Calculated properties

We ran PET-OMat-S (machine-learned potential) on BeCu$_{2}$SnTe$_{4}$ in I$\bar{4}$, No. 82 and found that its lowest optical phonon at the zone centre (negative if imaginary) is 55.68 cm⁻¹, its mean lattice thermal conductivity at 300 K is 6.637 W/(m K), its lattice thermal conductivity across the c axis at 300 K is 6.914 W/(m K), its lattice thermal conductivity along the c axis at 300 K is 6.083 W/(m K) and its mean lattice thermal conductivity at 300 K with a single isotope of each element is 6.787 W/(m K). When Cd$_{2}$HgZnSe$_{4}$ in Cm, No. 8 ((001) in-plane biaxial strain of -0.8%) is calculated with r²SCAN, the lowest optical phonon at the zone centre (negative if imaginary) is 21.73 cm⁻¹. We ran MACE-MPA-0 (machine-learned potential) on GaAu$_{2}$Cu$_{9}$ in P$\bar{3}$m1, No. 164 and found that its lowest optical phonon at the zone centre (negative if imaginary) is 62.86 cm⁻¹. We ran GGA-PBEsol on AgBi3S6 in P-1 (-0.8% uniaxial strain along [010]) and found that its lowest optical phonon at the zone centre (negative if imaginary) is 30.18 cm⁻¹. When Mg2LaHgP3 in P63/mmc (+2.4% uniaxial strain along [11-20], other dimensions held) is calculated with r²SCAN, the lowest optical phonon at the zone centre (negative if imaginary) is 23.45 cm⁻¹. When TaPd$_{5}$ in Cmmm, No. 65 (+2.4% (010) biaxial strain, out-of-plane dimension fixed) is calculated with MACE-MPA-0 (machine-learned potential), the lowest optical phonon at the zone centre (negative if imaginary) is 66.36 cm⁻¹. When RbLi2Sb in Fm-3m is calculated with HSE12, the lowest optical phonon at the zone centre (negative if imaginary) is 93.33 cm⁻¹. We ran HSE on Hf$_{3}$Cu$_{2}$ in I4/mmm, No. 139 (external pressure of 4 GPa) and found that its lowest optical phonon at the zone centre (negative if imaginary) is 87.91 cm⁻¹.